Simulation summary

With r²SCAN, we obtain for In2SbTe (P4/mmm) a G-modulus of 28 GPa and a Young's modulus E of 71 GPa. With r2SCAN+rVV10, we obtain for Nb₃O₅F₄ (C2/m) a G-modulus of 65 GPa and a Young's modulus E of 167 GPa. Calculations on Na₄F (R-3m) with r²SCAN yield a G-modulus of 6 GPa and a Young's modulus E of 15 GPa. With LDA, we obtain for CuPdBa (P-6m2) a G-modulus of 23 GPa and a Young's modulus E of 62 GPa. With r²SCAN, we obtain for KNaNbOF5 (Pna21) a G-modulus of 16 GPa and a Young's modulus E of 40 GPa. Measurements on AlN (P63mc) find a shear modulus of 131 GPa and a Young's modulus of 345 GPa (bulk value). With r²SCAN, we obtain for AlN (F-43m) a G-modulus of 132 GPa and a Young's modulus E of 328 GPa. Calculations on HgCu₂Cs₄O₄ (C2/m) with r2SCAN+U yield a G-modulus of 8 GPa and a Young's modulus E of 22 GPa. Calculations on SrLaC4 (C2/m) with r²SCAN yield a G-modulus of 34 GPa and a Young's modulus E of 88 GPa. Calculations on ZnMg₂₃Sr₆ (Fm-3m) with r²SCAN yield a G-modulus of 19 GPa and a Young's modulus E of 47 GPa. Calculations on ZnCdSb₂ (P2₁2₁2₁) with r2SCAN+rVV10 yield a G-modulus of 27 GPa and a Young's modulus E of 68 GPa. With r2SCAN+D4, we obtain for C₁₆H₂₀B₂N₂ (P-1) a G-modulus of 5 GPa and a Young's modulus E of 14 GPa. Calculations on SrHgSiS4 (Pnn2) with r2SCAN+rVV10 yield a G-modulus of 22 GPa and a Young's modulus E of 56 GPa.